Calculated properties

Within HISS, V_O + H near the interface of o-Hf0.5Zr0.5O2(100) on amorphous Al2O3 (d_int = 0.0 Å (in a-Al2O3, from interface #1)) (remark: one site in one model; the same calculation in HSE06 missed its lab check) is found to have a transition level above valence band of orthorhombic Hf0.5Zr0.5O2 (+1/-1) of 5.81 eV.